Task: estimate the CHGNet 0.3.0 (machine-learned potential) result for K2Hg3Ge2S8 in C2, no. 5 (uniaxially strained by +1.5% along [100]).
Answer: strain energy Es 0.171 meV per atom and stress along the uniaxial loading direction (positive for tension) 0.127 GPa

Task: estimate the PW91 result for lanthanum scandate in P21/m, no. 11 (remark: doubtful).
Answer: hole effective mass mh* harmonically averaged over directions 2.391 m₀

Task: estimate the DFT (LDA) result for hexagonal close-packed lithium metal.
Answer: DOS near EF (about ±0.2 eV) 0.483 states/eV per atom

Q: What does PET-OMat-S (machine-learned potential) give for ordered Sc0.5Ga0.5N in R-3m, no. 166 (ε_biax = +0.5% in the (0001) plane)?
A: The volume per atom is 10.8 Å^3/atom.

Q: What does PBE+D3(BJ) give for GaAlN2 in P3m1 (remark: doubtful: it includes the strain energy of another functional's geometry)?
A: The ΔE (vs. Pmn21 phase) is 3.55 meV per atom.

Q: What does GFN1-xTB (tight binding) give for ordered W0.25Mo0.75S2 in Imm2, no. 44 ([100], [001] shear strain component = +5.4%) (remark: doubtful: it relaxed to a cell whose proportions differ from the given one's by over 8%)?
A: The hole effective mass mh* harmonically averaged over directions is 0.960 m₀, the strain energy Es is 9.715 meV per atom and the τ is 3.275 GPa.

Task: estimate the DFT-PBEsol result for 6H-SiC in P63mc.
Answer: effective mass of electrons 0.49 m₀
When SiC (P63mc) is measured, the electron mass is 0.61 m_e (6H).

Task: estimate the DFT (LDA) result for ordered ZrS0.5Se0.5Te in P3m1, no. 156 ([11-20], [1-100] shear strain component = +4.5%).
Answer: DOS near EF (about ±0.2 eV) 0.223 states/eV per atom, strain energy Es 5.800 meV per atom and τ 1.622 GPa

Q: What does DFT-PBE give for Zn3ScGaO6 in R3m?
A: The crystallographic density Dx is 5.006 g/cm^3, the average distance from each atom to its closest neighbor is 2.000 Å, the a-axis lattice constant is 3.317 Å, the lattice constant c is 42.49 Å and the mean distance between the scandium site and the 3 closest atoms is 1.915 Å.

Task: estimate the PBEsol+D3(BJ) result for ordered In0.5Ga0.5Se in R3m, no. 160 (uniaxially strained by +4.5% along [1-100]) (remark: doubtful: the gap is so narrow that the bands may be crossed or inverted).
Answer: theoretical lowest direct bandgap 0.048 eV

Task: estimate the rev-vdW-DF2 result for Sn2Ta4C3Ge3 in P3m1, no. 156.
Answer: crystallographic density Dx 9.170 g/cm^3, average distance from each atom to its closest neighbor 2.305 Å, a-axis lattice constant 3.252 Å, lattice constant c 24.02 Å and average distance from the Ta site to its first coordination shell 2.414 Å

Q: What does DFT (r2SCAN) give for B2 cobalt aluminide in Pm-3m, no. 221 (+1% biaxial strain in (110), no Poisson relaxation) (remark: without LO-TO splitting)?
A: The highest phonon wavenumber at q = 0 (without LO–TO splitting) is 343 cm⁻¹.

Task: estimate the DFT (LDA) result for cadmium silicon arsenide in P3m1, no. 156 (remark: without LO-TO splitting).
Answer: highest phonon wavenumber at q = 0 (without LO–TO splitting) 396 cm⁻¹

Q: What does PBE+U give for MgCo3Ge2O8 in P-3m1, no. 164?
A: The heat of formation is -1.91 eV/atom.

Task: estimate the DFT (r2SCAN) result for Zr2Ge2TeO in P4mm.
Answer: heat of formation -1.09 eV/atom

Task: estimate the DFT-PBEsol result for BiScO3 in R3c (at 5 GPa).
Answer: elastic stiffness coefficient c33 162.0 GPa, elastic stiffness coefficient c44 57.51 GPa, polycrystalline Poisson's ratio ν (Hill average) 0.329, longitudinal sound velocity vl (polycrystalline) 5.240 km/s, isotropic aggregate VS 2.646 km/s and Debye temperature derived from elastic moduli 376.4 K